Simulation summary

Compound & Case & Theory & Remark & Si–H distance in the transition state, breaking bond [Å] & Absolute value of the transition-state imaginary frequency, frozen slab [cm^-1] & q$_{Bader}$(ads) at the TS [e] & ΔE$_{ZPE}$‡ for the forward reaction [eV] \\
\hline
reaction Si$_{3}$H$_{8}$* → SiH$_{3}$SiH$_{2}$SiH$_{2}$* + H* on Ru/Si-terminated CsCl-type RuSi(110) with 6.2 CO per nm² preadsorbed & 0.97 nm² cell & rev-vdW-DF2 & - & 3.22 & 387 & -0.22 & -0.02 \\
the reaction SiH3N(CH3)2* → SiH2N(CH3)2* + H* on Si-terminated Mo3Si(110) precovered with 7.4 Br per nm² & 1.35 nm² cell & rev-vdW-DF2 & getting through the layer probably has a higher barrier & 2.39 & 362 & -0.63 & 0.00 \\
surface reaction SiH$_{3}$Cl(ads) → SiH$_{2}$Cl(ads) + H(ads) on Co/Si-terminated CoSi(100) initially covered with CH$_{2}$CHCH$_{2}$ at 3.4 per nm² & 1.17 nm² cell & rev-vdW-DF2 & the layer rearranges into a higher form than its reference, and a lower one may exist & 2.59 & 435 & -0.33 & -0.06 \\
dissociation of adsorbed SiH$_{3}$N(CH$_{3}$)$_{2}$ into SiH$_{2}$N(CH$_{3}$)$_{2}$* and H* on Si-terminated CoSi$_{2}$(111) bearing 3.6 CO per nm² & 1.12 nm² cell & rev-vdW-DF2 & - & 1.57 & 237 & -0.16 & -0.02 \\
Si$_{2}$H$_{6}$* dissociation to SiH$_{3}$SiH$_{2}$* + H* over F-precovered (15.4 nm⁻²), Si-terminated C54-TiSi$_{2}$(111) & 1.36 nm² cell & rev-vdW-DF2 & the layer has a lower arrangement that the search missed; the surface itself rearranges; counts from the reactant's rearranged layer; the top may be too high, as its layer is in a higher form than the reactant's; may include a further rebuilding of the surface & 2.00 & 889 & -0.14 & -0.04 \\